DFT results

[r2SCAN] (112)-oriented Pd₅InP surface [P4/mmm, No. 123]: γ_surf = 1.37 J m⁻²
[r2SCANh] Bi₂(SeO₃)₂(SeO₄) [C2/c, No. 15]: high-frequency dielectric constant = 3.82, frequency of the softest optical mode at the Brillouin-zone center = 46 1/cm, maximum zone-center phonon frequency with LO-TO splitting = 941 1/cm
[r2SCAN] (101)-oriented Mo₄FeB₃ surface [I4/mcm, No. 140]: γ_surf = 3.37 J m⁻²
[r2SCAN+rVV10] AgMgGaTe₃ [Cm, No. 8]: maximum acousto-optic figure of merit M_2 for longitudinal waves = 85.83 10⁻¹⁵ s³/kg, Brillouin figure (n⁷p²/ρv)_max = 214 10⁻⁹ m² s/kg, pressure coefficient of the mean refractive index = -8.11 10⁻³ per GPa, maximum stress-optic constant C = 50.21 per TPa